1. Ba2CdWO6 [#225], on the lattice of Ba2ZnWO6: r2SCAN Poisson's ratio (Hill average) 0.325, longitudinal speed of sound in a polycrystal 6.179 km/s, transverse speed of sound in a polycrystal 3.147 km/s, elastic Debye temperature 441.2 K
2. KGaBr6 [P1], on the lattice of RbGaBr6: SCAN (remark: doubtful) hole mass (harmonic mean over directions) 3.268 m_e